DFT results

At the r2SCAN molecular dynamics level, the recoil ejection of F from the surface of clean Mo(100) surface after addition of 1.3 F/nm² (kick along the outward normal to the F atom, which has 2 F-Mo bonds to the surface and is outermost, 0.79 nm² cell at 0 K) (remark: not checked against measurements) shows an estimated kinetic energy remaining in the outward motion of F once free of the surface, given a recoil of 8.028 eV of 2.45 eV.